DFT results

We ran RPBE on intermetallic Cu2AuInBi2(3 1 1) surface [Cmcm] (remark: relaxed again to a volume 9% larger than its try's) and found that its adsorption energy of H by RPBE is 0.33 eV, its adsorption energy of S by RPBE is -0.40 eV and its adsorption energy of H less that of S by RPBE is 0.73 eV. We ran RPBE on C54 titanium disilicide [Fddd] and found that its adsorption energy of H by RPBE is -0.12 eV.